{"compound": "ScPdGe", "space_group": "#189", "method": "r²SCAN", "elastic tensor component C11 [GPa]": 207, "elastic tensor component C12 [GPa]": 81.4, "elastic tensor component C13 [GPa]": 106, "elastic tensor component C33 [GPa]": 188, "elastic tensor component C44 [GPa]": 70.0}
{"compound": "BaPtRhO₆", "space_group": "#149", "method": "r²SCAN", "elastic tensor component C11 [GPa]": 179, "elastic tensor component C12 [GPa]": 101, "elastic tensor component C13 [GPa]": 64.8, "elastic tensor component C33 [GPa]": 111, "elastic tensor component C44 [GPa]": 34.0, "elastic tensor component C15 [GPa]": 13.0}
{"compound": "HoReB₄", "space_group": "#55", "method": "r²SCAN", "elastic tensor component C11 [GPa]": 525, "elastic tensor component C12 [GPa]": 109, "elastic tensor component C13 [GPa]": 109, "elastic tensor component C22 [GPa]": 525, "elastic tensor component C23 [GPa]": 115, "elastic tensor component C33 [GPa]": 483}
{"compound": "AgInHfS₃", "space_group": "#63", "method": "r²SCAN", "elastic tensor component C11 [GPa]": 109, "elastic tensor component C12 [GPa]": 25.0, "elastic tensor component C13 [GPa]": 30.8, "elastic tensor component C22 [GPa]": 55.2, "elastic tensor component C23 [GPa]": 50.2, "elastic tensor component C33 [GPa]": 149}
{"compound": "Sr2CuO2F", "space_group": "R-3m", "method": "r²SCAN", "elastic tensor component C11 [GPa]": 95.2, "elastic tensor component C12 [GPa]": 63.1, "elastic tensor component C13 [GPa]": 45.5, "elastic tensor component C33 [GPa]": 63.5, "elastic tensor component C44 [GPa]": 18.0, "elastic tensor component C14 [GPa]": -2.0}
{"compound": "Mn₄Ga₁₁", "space_group": "#2", "method": "r²SCAN", "elastic tensor component C44 [GPa]": 32.4, "elastic tensor component C55 [GPa]": 41.2, "elastic tensor component C66 [GPa]": 47.9, "elastic tensor component C14 [GPa]": -6.9, "elastic tensor component C15 [GPa]": -2.3, "elastic tensor component C16 [GPa]": -7.0}
{"compound": "MnGa₂Se₂S₂", "space_group": "#1", "method": "r²SCAN", "elastic tensor component C11 [GPa]": 58.5, "elastic tensor component C12 [GPa]": 27.6, "elastic tensor component C13 [GPa]": 35.4, "elastic tensor component C22 [GPa]": 59.5, "elastic tensor component C23 [GPa]": 35.4, "elastic tensor component C33 [GPa]": 63.5}
{"compound": "Fe(H₂PO₄)₂·2H₂O", "space_group": "#14", "method": "r2SCAN+U+rVV10", "elastic tensor component C11 [GPa]": 72.5, "elastic tensor component C12 [GPa]": 39.8, "elastic tensor component C13 [GPa]": 30.8, "elastic tensor component C22 [GPa]": 103, "elastic tensor component C23 [GPa]": 48.9, "elastic tensor component C33 [GPa]": 85.2}
{"compound": "C₂₂H₁₂N₆NiS₄", "space_group": "#2", "method": "r2SCAN+rVV10", "elastic tensor component C11 [GPa]": 24.7, "elastic tensor component C12 [GPa]": 15.1, "elastic tensor component C13 [GPa]": 15.7, "elastic tensor component C22 [GPa]": 22.1, "elastic tensor component C23 [GPa]": 12.9, "elastic tensor component C33 [GPa]": 22.0}
{"compound": "BaVS₃", "space_group": "#9", "method": "r²SCAN", "elastic tensor component C11 [GPa]": 58.0, "elastic tensor component C12 [GPa]": 28.7, "elastic tensor component C13 [GPa]": 15.7, "elastic tensor component C22 [GPa]": 55.7, "elastic tensor component C23 [GPa]": 20.7, "elastic tensor component C33 [GPa]": 97.3}
{"compound": "LiCa₃SbO₆", "space_group": "#167", "method": "r²SCAN", "elastic tensor component C11 [GPa]": 167, "elastic tensor component C12 [GPa]": 83.0, "elastic tensor component C13 [GPa]": 44.2, "elastic tensor component C33 [GPa]": 218, "elastic tensor component C44 [GPa]": 61.7, "elastic tensor component C14 [GPa]": 2.7}
{"compound": "ScPd₆In₅", "space_group": "#65", "method": "r²SCAN", "elastic tensor component C44 [GPa]": 63.3, "elastic tensor component C55 [GPa]": 59.5, "elastic tensor component C66 [GPa]": 18.5}